Simulation summary

| Crystal | Symmetry | Case | Theory | Remark | Substitution energy [eV] |
|---|---|---|---|---|---|
| WSeTe | P6$_{3}$mc, hexagonal | point defect I$_\text{Te}$, 1 of 8 replaced | LAK | doubtful: it includes the strain energy of another functional's geometry | 1.5 |
| ScFeGe | P31m, trigonal | point defect Mo$_\text{Fe}$, 1 of 9 replaced | DFT (PBE) | - | 0.6 |
| InB$_{3}$P$_{2}$Sb$_{2}$ | R3m, rhombohedral | point defect Cd$_\text{In}$, 1 of 4 replaced | PW91 | doubtful: it includes the strain energy of another functional's geometry | -0.2 |
| MgZnO$_{2}$ | P4/mmm, tetragonal | point defect In$_\text{Mg}$, 1 of 8 replaced | DFT (PBEsol) | - | 4.5 |
| trigonal Se | - | point defect I$_\text{Se}$, 1 of 27 replaced | r²SCAN+D3(BJ) | - | 0.9 |
| Hf$_{3}$ZrC$_{2}$N$_{2}$ | I4/mmm, tetragonal | point defect O$_\text{N}$, 1 of 8 replaced | DFT (PBEsol) | - | -1.5 |
| Cd2AsBr | P3m1 | Sb at the Cd position (4-fold site), 1-in-18 replacement | DFT (PBE) | doubtful: it includes the strain energy of another functional's geometry | 1.2 |
| Mg$_{4}$InSb | R$\bar{3}$m, rhombohedral | point defect Ga$_\text{Sb}$, 1 of 4 replaced | rSCAN | doubtful: it includes the strain energy of another functional's geometry | 0.4 |
| Si5Ge3 | P-43m | As substituting for Si (next to 4 Si), 1 in 40 | r2SCAN meta-GGA | - | 0.5 |
| GaAl$_{3}$O$_{6}$ | Cm, monoclinic | point defect F$_\text{O}$ (site 1 of 6), 1 of 18 replaced | r²SCAN+D3(BJ) | doubtful: it includes the strain energy of another functional's geometry | 2.6 |
| MoTe2 | - | Bi substituting for Te in a sheet, 1 in 24 | DFT (PBE) | doubtful: it includes the strain energy of another functional's geometry | 1.5 |
| Hf$_{2}$TaWC$_{3}$ | R3m, rhombohedral | point defect Nb$_\text{Ta}$, 1 of 4 replaced | PET-OMat-S (machine-learned potential) | - | 0.3 |
| Sn$_{3}$S$_{2}$Se$_{4}$ | P3m1, trigonal | point defect Hf$_\text{Sn}$ (site 3 of 3), 1 of 12 replaced | PBE+D3(BJ) | - | -2.4 |
| In$_{2}$Al$_{2}$AsSb$_{3}$ | Pm, monoclinic | point defect Ge$_\text{As}$ (site 1 of 2), 1 of 4 replaced | PET-OMat-S+D3(BJ) (machine-learned potential) | - | 0.9 |
| ScTaC$_{2}$ | R$\bar{3}$m, rhombohedral | point defect W$_\text{Ta}$, 1 of 7 replaced | DFT (PBEsol) | - | 1.0 |
| Ga$_{3}$AsSb$_{2}$ | I$\bar{4}$m2, tetragonal | point defect Se$_\text{As}$, 1 of 5 replaced | DFT (PBEsol) | - | 0.1 |